Computed values

Formula & Space group & Case & Functional & Remark & Result \\
\hline
TaSi6C7 & R3m & - & PET-OMAD-S (machine-learned potential) & - & formation enthalpy -0.16 eV atom⁻¹ \\
ordered W0.5Mo0.5SSe & P-6m2 & vanadium at the tungsten position (next to 6 S), substituted fraction x = 1/6 & r²SCAN+rVV10 & - & unit cell dimension a 3.240 Å; c 25.30 Å; average distance from the impurity site to the 6 nearest atoms 2.374 Å; atomic volume change ΔΩ/Ω0 -0.828 % \\
RuNi2Cu2 & R-3m & (11-20) surface plane, d_slab = 6.4 Å & HSE06 & doubtful: it includes the strain energy of another functional's geometry & surface energy γ 1.46 J m-2 \\
ordered LaPd2Ga1.5Al0.5 & P-4m2 & neutral missing gallium atom (V_Ga) (4-fold site), calculated in a cell of 30 atoms & r2SCAN & - & DOS within ~0.4 eV of EF 0.658 states/eV per atom \\
ordered CoGe0.2Si0.8 & P4/m & (1 1 0) surface plane, d_slab = 4.5 Å & r2SCAN & - & E_vac − EF 4.73 eV \\
Zr2TiGeO8 & C222 & Nb substituting for Ti, 1 in 4 & HSE06 & - & net spin magnetic moment per cell 1 μ_B; maximum atom-resolved spin moment 0.701 μ_B \\
Sr2Pt3Sn & R-3m & lanthanum at the strontium position (La_Sr), substituted fraction x = 1/8 & mTASK & - & DOS within ~0.4 eV of EF 0.406 states/eV per atom \\
ZnCN2 (zinc cyanamide) & C2 & selenium at the nitrogen position (Se_N), substituted fraction x = 1/16 & LDA & - & net spin magnetic moment per cell 1 μ_B; maximum atom-resolved spin moment 0.234 μ_B \\
NiNbO4 & C2/m & (0 0 1) surface plane, d_slab = 12.2 Å & r2SCAN & - & average nearest-neighbor distance ⟨dNN⟩ 1.855 Å; film thickness measured between the outermost atomic centers 10.84 Å; shortest interatomic distance d_min 1.754 Å \\
Mg2NiBr6 & C2/m & sulfur at the bromine position (S_Br) (next to 2 Mg and 1 Ni), substituted fraction x = 1/18 & LDA & - & net spin magnetic moment per cell 5 μ_B; maximum atom-resolved spin moment 1.323 μ_B \\
Sr2Sn3O8 & C2/m & - & r2SCAN & - & electron band mass 0.36 m_e \\
Be2PN3 & Cmc21 & arsenic at the nitrogen position (As_N) (next to 3 Be and 1 P), substituted fraction x = 1/18 & PBEsol & doubtful: the cell isn't fully relaxed & calculated largest gap near EF 2.855 eV; calculated energy gap between occupied and unoccupied states 2.855 eV \\
VNbO4 & Pmma & neutral hydrogen in an interstitial position (H_i), calculated in a cell of 24 atoms & HSE06 & doubtful: the result may owe much to the strain of another method's geometry & DOS within ~0.4 eV of EF 0.117 states/eV per atom; spin polarization near EF 44.82 %; net spin magnetic moment per cell 6.447 μ_B; maximum atom-resolved spin moment 1.339 μ_B \\
ordered Ba0.5Sr0.5CaZnN2 & Amm2 & - & HISS & - & hole effective mass (harmonic mean over directions) 0.672 m_e; G_VRH 34.17 GPa; isotropic Young's modulus in the Voigt–Reuss–Hill (VRH) scheme 88.97 GPa; highest zone-center phonon frequency of the computed cell 720.1 cm-1; mixing enthalpy with respect to I4mm SrCaZnN2 and I4mm BaCaZnN2 12.74 meV per atom; Poisson's ratio (Voigt–Reuss–Hill average) 0.302 \\
SnGe2SSe2 & P1 & neutral S-on-Se antisite (site 4 of 4), 36-atom cell, from the pure elements & LDA & doubtful: it includes the strain energy of another functional's geometry & formation energy E_f -0.19 eV \\
CuIn & P63/mmc & - & HSE12s & doubtful & DOS within ~0.4 eV of EF 0.341 states/eV per atom \\
MgSc3Ru2 & P4/mmm & nickel at the ruthenium position (Ni_Ru), substituted fraction x = 1/8 & AM05 & doubtful: it includes the strain energy of another functional's geometry & ΔE_sub 0.08 eV \\
Fe2Pd8Sb & C2/m & - & PET-OMat-S (machine-learned potential) & - & V/N 15.4 Å^3/atom \\
CoPt & P4/nmm & (0 0 1) surface plane, d_slab = 7.2 Å & PBEsol & - & average nearest-neighbor distance ⟨dNN⟩ 2.518 Å; film thickness measured between the outermost atomic centers 5.078 Å; shortest interatomic distance d_min 2.459 Å \\
MgYAu4Zn2 & R-3m & - & PBEsol & - & DOS within ~0.4 eV of EF 0.368 states/eV per atom \\
Ba2SiO2S2 & P21/m & chlorine at the sulfur position (Cl_S) (5-fold site), substituted fraction x = 1/8 & PBEsol & doubtful & calculated largest gap near EF 1.709 eV \\
MgScZnIn & F-43m & - & PBEsol & - & V/N 19.5 Å^3/atom \\
CsSnF3 (cesium tin fluoride) & Pnma & (0 1 0) surface plane, d_slab = 4.5 Å & HISS+SOC & - & calculated minimum vertical band gap 5.623 eV \\
ordered Ba0.75Ca0.25Te & Cmmm & neutral calcium self-interstitial (Ca_i), 32-atom supercell, referenced to the pure elements & PBEsol & - & formation energy E_f 1.56 eV \\
SnPb7S2Se2Te4 & I4mm & - & PET-OMat-S (machine-learned potential) & - & highest zone-center phonon frequency of the computed cell 181.8 cm-1 \\
Cd4HgTe5 & I-4m2 & (100) surface, 6.9 Å film & HSE06 & - & average nearest-neighbor distance ⟨dNN⟩ 2.790 Å; film thickness measured between the outermost atomic centers 5.035 Å; shortest interatomic distance d_min 2.773 Å \\
Co6Ni5 & P-1 & - & HSE06 & - & DOS within ~0.4 eV of EF 0.264 states/eV per atom; spin polarization near EF -26.38 %; maximum atom-resolved spin moment 2.118 μ_B \\
LuO2 & C2/m & (0 1 0) surface plane, d_slab = 7.1 Å & MACE-MPA-0 (machine-learned potential) & - & surface energy γ 1.26 J m-2 \\
BaPtAuBi2 & - & (100) film, about 10 Å thick (on the ordered crystal's own axes), with As for the outermost Bi & PBEsol & - & DOS within ~0.2 eV of EF 0.401 states/eV per atom \\
Mg4AuSn & R-3m & zinc at the magnesium position (Zn_Mg) (10-fold site), substituted fraction x = 1/16 & r2SCAN & - & unit cell dimension a 4.638 Å; c 22.71 Å; average distance from the impurity site to the 10 nearest atoms 3.024 Å; atomic volume change ΔΩ/Ω0 -1.150 % \\
Ca2Ag4Al5 & Fmmm & neutral calcium self-interstitial (Ca_i), calculated in a cell of 33 atoms & PBEsol & - & DOS within ~0.4 eV of EF 0.349 states/eV per atom \\
BiSeBr & - & neutral Br vacancy in a sheet, 36-atom cell & sX-LDA & doubtful & E_vac − E_CBM 5.26 eV \\